When a surface Si atom (bonded to 4 Ni and Si, and to Zn of the adsorbate; 0.2 Å above the adsorbate-free surface's top heavy atom; one of 2 alike) beside reacted ZnMe2 (split into CH3Zn (on Ni and Si) and CH3 (on Si)) on pristine NiSi(010) in the Pnma setting with b as the smallest lattice parameter (surface coverage 0.89 nm⁻²) is calculated with r²SCAN+rVV10 (remark: the thin slab distorts; the surface is metastable, as it has a lower form; other products may be lower), the min. Si-Ni bond distance is 2.26 angstrom, the length of the longest silicon–nickel bond is 2.53 angstrom, the d_Si-Si is 2.50 angstrom and the d(Si–Zn_ads) is 2.37 angstrom.